Simulation summary

formula & symmetry & case & theory & remark & result \\
\hline
B2 RuV & - & initial structure: CsCl type & MS2 & doubtful: it includes the strain energy of another functional's geometry & formation energy from the elements -0.26 eV atom⁻¹ \\
CrTa2Ba3O9 & P-3m1 & - & r²SCAN+rVV10 & - & DOS within ~0.4 eV of EF 0.136 states/eV per atom; spin polarization near EF -69.99 %; largest atomic spin magnetic moment 2.306 Bohr magnetons \\